Task: estimate the DFT-PBEsol result for Se-doped wurtzite ZnO (4.17% anion substitution) (unstrained Zn48O46Se2 supercell) (remark: not checked against measurements).
Answer: longitudinal sound velocity v_33^D 6.28 km s⁻¹

Task: estimate the DFT (r2SCAN) result for the FCC Ir (111)/BCC W (110) (2 atomic layers)/FCC Ir (111) stack (stacking sequence from the bottom, 15:14:15 surface-cell match, coherency strain at most 1.8%, relative azimuthal rotation of close-packed rows between neighbours 11° then 11°, twin relationship between the leads) (remark: an idealized interface).
Answer: out-of-plane separation Δz between adjacent W and upper Ir layers 2.28 Å and closest W–Ir contact distance between the W and the overlying Ir 2.48 Å

Q: What does rev-vdW-DF2 on r2SCAN+rVV10 geometries give for W single atom + 2 V_S2 (adjacent columns) in free-standing 1H-WS2 monolayer (remark: not checked against measurements; leaving the opening costs more)?
A: The through-sheet diffusion barrier from where the atom lands is 2.21 eV.

Q: What does B2GP-PLYP-D3(BJ)//ωB97X-D3(BJ) give for the gas-phase ion-pair formation e⁻ + Ru(allyl)I → RuI⁻ + allyl⁺ + e⁻ (remark: not checked against measurements)?
A: The 0 K thermochemical limit for the reaction is 9.70 eV.

Q: What does a collision-limit estimate on CCSD(T)//PBE0-D3(BJ) give for the gas-phase reaction NbCl5(AsH3) → NbCl5 + AsH3 (remark: not checked against measurements)?
A: The upper bound on log10(k∞/s⁻¹) at 200 °C is 12.9.

Q: What does DFT (r2SCAN) give for an In atom (neighbours O at 2.05, 2.12, 2.16, 2.29 and 2.44 Å; nearest metal Ga at 2.98 Å; 2.03 Å from the defect) with the most spin in its sphere at an O vacancy (charge +1; the missing O was bonded to 2 In and 2 Ga; nearest metals In at 2.0 Å, Ga at 2.1 Å, Ga at 2.3 Å, In at 2.6 Å and Zn at 2.9 Å) in amorphous InGaZnO4 (remark: not checked against measurements; a learned potential made the glass; it may ionize in a larger cell; this method's Ga and In couplings were 30 to 70% too small in two measured radicals; the isotropic part lacks core polarization; this form is never the stable one in HSE06)?
A: The ¹¹⁵In isotropic hyperfine coupling constant is 1834 MHz, the smallest-magnitude principal value of the ¹¹⁵In hyperfine tensor is 1782 MHz, the middle eigenvalue of the In-115 hyperfine matrix (ordered by magnitude) is 1784 MHz and the strongest principal hyperfine coupling to the indium-115 nucleus is 1936 MHz.

Q: What does PBEsol on rescaled r2SCAN geometries give for a free-standing (100) nanofilm (thickness 0.85 nm) of TiN in #225 ([011] transport, 4 ML slab, 300 K) (remark: not checked against measurements)?
A: The ballistic-limit G/W (chemical potential shift Δμ = -0.2 eV) is 11.6 G₀/nm, the ballistic-limit G/W (chemical potential shift Δμ = -0.1 eV) is 12.1 G₀/nm, the ballistic-limit G/W (chemical potential shift Δμ = +0.1 eV) is 15.3 G₀/nm and the ballistic-limit G/W (chemical potential shift Δμ = +0.2 eV) is 16.0 G₀/nm.

Q: What does HSE06-D3(BJ)//r2SCAN+rVV10 give for the reaction AsH3(g) → AsH2* + H* (dissociative adsorption) at two neighbouring rebonded atoms at a step's foot (bare Si and bare Si) on clean Si(001)-(2×1) with rebonded SB steps (slab model with a 4.73 nm² lateral cell) (remark: r2SCAN+rVV10 missed its lab check on barriers; the steps were kept buckled, though a level form with spins is lower in some methods)?
A: The ΔE‡ (from the adsorbed state) is 0.15 eV and the apparent activation energy (TS relative to the separated reactants) is -0.44 eV.